Computed values

Compound  System  Theory  Remark  Result
In-Zn-O in the amorphous phase (In:Zn at. ratio 1:3)  O atom (bonded to 1 In and 3 Zn; 3.22 Å from the defect) at an O vacancy holding two H (charge 0; as two H on metals; the missing O was bonded to 1 In and 3 Zn; nearest metals Zn at 1.9 Å, Zn at 2.1 Å, Zn at 2.2 Å, In at 2.3 Å and Zn at 3.0 Å)  LAK on r2SCAN geometries  such values missed their lab check; a learned potential made the glass  ¹⁷O C_Q -0.75 MHz
amorphous indium gallium zinc oxide with an atomic ratio of In:Ga:Zn = 2:1:1  O atom (bonded to 2 In, 1 Ga and 1 Zn; 2.91 Å from the defect) at interstitial H (charge -1; as H on metal; nearest metals Zn at 1.7 Å, Zn at 1.8 Å, In at 2.1 Å, In at 3.1 Å and In at 3.3 Å)  HSE06 on r2SCAN geometries  such values missed their lab check; a learned potential made the glass; usually not the lowest form at this charge  ¹⁷O C_Q 2.45 MHz
In2O3 with an amorphous structure  O atom (bonded to 4 In; 3.37 Å from the defect) at an O vacancy holding one H (charge +1; as H on metal; the missing O was bonded to 4 In; nearest metals In at 2.2 Å, In at 2.2 Å, In at 2.4 Å, In at 2.6 Å and In at 3.6 Å)  r2SCAN  such values missed their lab check; a learned potential made the glass; includes a lasting rearrangement of the glass  ¹⁷O C_Q -1.78 MHz; asymmetry η_Q of the quadrupole coupling tensor 0.61
In-Ga-O in the amorphous phase (In:Ga at. ratio 1:2)  O atom (bonded to 1 In and 2 Ga at 1.85 to 2.18 Å), quenched, defect-free, sample ID 1  r2SCAN with semicore states  such values missed their lab check; a learned potential made the glass  ¹⁷O C_Q 4.94 MHz
In-Ga-O in the amorphous phase (In:Ga at. ratio 3:1)  O atom (bonded to 4 In; 4.00 Å from the defect) at an O vacancy (charge 0; the missing O was bonded to 1 In and 2 Ga; nearest metals Ga at 1.5 Å, In at 1.9 Å, Ga at 2.4 Å, Ga at 2.7 Å and Ga at 3.5 Å)  LAK on r2SCAN geometries  such values missed their lab check; a learned potential made the glass; the sign means little, as η is near 1  ¹⁷O C_Q -1.47 MHz
amorphous indium gallium zinc oxide with an atomic ratio of In:Ga:Zn = 1:3:2  O atom (bonded to 1 In, 1 Ga and 1 Zn at 1.83 to 2.04 Å), quenched, defect-free, sample ID 5  HSE06 on r2SCAN geometries  such values missed their lab check; a learned potential made the glass  ¹⁷O C_Q -4.85 MHz
amorphous indium gallium zinc oxide with an atomic ratio of In:Ga:Zn = 3:1:1  O atom (bonded to 3 In and 1 Zn at 1.97 to 2.51 Å), quenched, defect-free, sample ID 1  r2SCAN  such values missed their lab check; a learned potential made the glass; the sign means little, as η is near 1  ¹⁷O C_Q 2.41 MHz; asymmetry η_Q of the quadrupole coupling tensor 0.94
amorphous indium gallium zinc oxide with an atomic ratio of In:Ga:Zn = 10:1:1  O atom (bonded to 3 In; 2.45 Å from the defect) at an O vacancy holding one H (charge -1; as H on metal; the missing O was bonded to 4 In; nearest metals In at 2.2 Å, In at 2.4 Å, In at 2.5 Å, In at 2.6 Å and In at 2.6 Å)  HSE06 on r2SCAN geometries  such values missed their lab check; a learned potential made the glass; it may ionize in a larger cell; metals trap two of the electrons, and in HSE06 such forms are almost never as stable as charge +1  ¹⁷O C_Q 4.37 MHz
low-density amorphous InGaZnO4 (5.24 g/cm³)  O atom (bonded to 1 In, 1 Ga and 1 Zn; 2.70 Å from the defect) at interstitial H (charge -1; as H on metal; nearest metals Zn at 1.8 Å, In at 1.9 Å, In at 2.8 Å, Ga at 2.8 Å and In at 3.1 Å)  LAK on r2SCAN geometries  such values missed their lab check; a learned potential made the glass; usually not the lowest form at this charge; the sign means little, as η is near 1  ¹⁷O C_Q -4.02 MHz
amorphous In-Ga-Zn oxide (In:Ga:Zn = 4:2:3)  O atom (bonded to 2 In and 1 Zn at 1.90 to 2.17 Å), defect-free, quenched sample 4  r2SCAN  such values missed their lab check; a learned potential made the glass  ¹⁷O C_Q 6.19 MHz; asymmetry η_Q of the quadrupole coupling tensor 0.33
amorphous indium gallium zinc oxide with an atomic ratio of In:Ga:Zn = 2:1:2  O atom (bonded to 1 In, 1 Ga and 1 Zn; 3.54 Å from the defect) at interstitial H (charge -1; as H on metal; nearest metals Zn at 1.7 Å, In at 1.8 Å, In at 2.4 Å, In at 3.1 Å and Zn at 3.6 Å)  r2SCAN  such values missed their lab check; a learned potential made the glass; usually not the lowest form at this charge  ¹⁷O C_Q 5.24 MHz; asymmetry η_Q of the quadrupole coupling tensor 0.17
In-Zn-O in the amorphous phase (In:Zn at. ratio 1:1)  O atom (bonded to 2 In and 2 Zn at 2.01 to 2.19 Å), quenched, defect-free, sample ID 3  LAK on r2SCAN geometries  such values missed their lab check; a learned potential made the glass  ¹⁷O C_Q -0.56 MHz
amorphous indium gallium zinc oxide with an atomic ratio of In:Ga:Zn = 2:1:3  O atom (bonded to 4 In; 3.77 Å from the defect) at an O vacancy holding one H (charge -1; as H on metal; the missing O was bonded to 2 In and 1 Zn; nearest metals Zn at 1.8 Å, In at 2.1 Å, In at 2.3 Å, In at 3.3 Å and In at 3.4 Å)  HSE06 on r2SCAN geometries  such values missed their lab check; a learned potential made the glass; metals trap two of the electrons, and in HSE06 such forms are almost never as stable as charge +1; includes a lasting rearrangement of the glass; the sign means little, as η is near 1  ¹⁷O C_Q 1.73 MHz
amorphous indium gallium zinc oxide with an atomic ratio of In:Ga:Zn = 1:4:1  O atom (bonded to 2 Ga and 1 Zn; 2.13 Å from the defect) at interstitial H (charge +1; as a hydroxyl; nearest metals Ga at 2.3 Å, Zn at 2.5 Å, Ga at 2.5 Å, Ga at 2.5 Å and Zn at 2.8 Å)  LAK on r2SCAN geometries  such values missed their lab check; a learned potential made the glass  ¹⁷O C_Q 4.32 MHz
amorphous indium gallium zinc oxide with an atomic ratio of In:Ga:Zn = 4:1:1  O atom (bonded to 1 In, 1 Ga and 2 Zn; to 1 In, 1 Ga and 1 Zn without the defect; 3.20 Å from the defect) at an O vacancy holding two H (charge +2; as one H on metal and a hydroxyl; the missing O was bonded to 3 In and 1 Ga; nearest metals In at 2.2 Å, In at 2.2 Å, In at 2.3 Å, Ga at 2.4 Å and In at 3.1 Å)  LAK on r2SCAN geometries  such values missed their lab check; a learned potential made the glass  ¹⁷O C_Q -2.09 MHz
Ga-Zn-O in the amorphous phase (Ga:Zn at. ratio 1:1)  O atom (bonded to 2 Ga and 1 Zn; 3.51 Å from the defect) at an O vacancy holding two H (charge +2; as one H on metal and a hydroxyl; the missing O was bonded to 2 Ga and 1 Zn; nearest metals Ga at 1.7 Å, Ga at 2.1 Å, Zn at 2.2 Å, Zn at 3.3 Å and Zn at 3.5 Å)  LAK on r2SCAN geometries  such values missed their lab check; a learned potential made the glass  ¹⁷O C_Q 4.75 MHz
Ga2O3 with an amorphous structure  O atom (bonded to 3 Ga; 2.55 Å from the defect) at an O vacancy (charge 0; the missing O was bonded to 3 Ga; nearest metals Ga at 1.1 Å, Ga at 1.7 Å, Ga at 2.6 Å, Ga at 3.1 Å and Ga at 3.5 Å)  LAK on r2SCAN geometries  such values missed their lab check; a learned potential made the glass  ¹⁷O C_Q 5.07 MHz
amorphous In-Ga oxide (In:Ga = 2:1)  O atom (bonded to 3 In and 1 Ga; 3.20 Å from the defect) at an O vacancy (charge 0; the missing O was bonded to 1 In and 2 Ga; nearest metals In at 1.7 Å, Ga at 1.8 Å, Ga at 2.5 Å, Ga at 3.3 Å and In at 3.4 Å)  LAK on r2SCAN geometries  such values missed their lab check; a learned potential made the glass; includes a lasting rearrangement of the glass  ¹⁷O C_Q 3.07 MHz
amorphous In-Ga oxide (In:Ga = 1:5)  O atom (bonded to 2 In and 2 Ga at 1.86 to 2.36 Å), defect-free, quenched sample 1  HSE06 on r2SCAN geometries  such values missed their lab check; a learned potential made the glass  ¹⁷O C_Q -3.30 MHz
amorphous indium gallium zinc oxide with an atomic ratio of In:Ga:Zn = 1:1:2  O atom (bonded to 1 Ga and 3 Zn; 2.78 Å from the defect) at an O vacancy holding one H (charge +1; as H on metal; the missing O was bonded to 1 In, 1 Ga and 2 Zn; nearest metals Zn at 1.6 Å, In at 2.0 Å, Ga at 2.5 Å, Zn at 3.1 Å and Zn at 3.3 Å)  HSE06 on r2SCAN geometries  such values missed their lab check; a learned potential made the glass; includes a lasting rearrangement of the glass  ¹⁷O C_Q 2.64 MHz
amorphous indium gallium zinc oxide with an atomic ratio of In:Ga:Zn = 2:2:1  O atom (of a hydroxyl; neighbours Zn at 2.10 Å (which has 5 O), In at 2.23 Å (5 O), Ga at 2.30 Å (4 O); H at 0.970 Å; 0.97 Å from the defect) at interstitial H (charge -1; as a hydroxyl; nearest metals Zn at 2.5 Å, Ga at 2.5 Å, In at 2.7 Å, Ga at 2.8 Å and Ga at 2.8 Å)  r2SCAN  such values missed their lab check; a learned potential made the glass; metals trap two of the electrons, and in HSE06 such forms are almost never as stable as charge +1  ¹⁷O C_Q -5.27 MHz; asymmetry η_Q of the quadrupole coupling tensor 0.73
In-Zn-O in the amorphous phase (In:Zn at. ratio 2:1)  O atom (bonded to 3 In and 1 Zn; 3.11 Å from the defect) at an O vacancy (charge +2; the missing O was bonded to 3 In and 1 Zn; nearest metals Zn at 1.9 Å, In at 2.3 Å, In at 2.6 Å, In at 2.7 Å and In at 3.2 Å)  HSE06 on r2SCAN geometries  such values missed their lab check; a learned potential made the glass  ¹⁷O C_Q -2.53 MHz
amorphous In-Ga-Zn oxide (In:Ga:Zn = 1:1:4)  O atom (bonded to 1 In and 3 Zn at 1.94 to 2.22 Å), defect-free, quenched sample 1  HSE06 on r2SCAN geometries  such values missed their lab check; a learned potential made the glass  ¹⁷O C_Q 2.01 MHz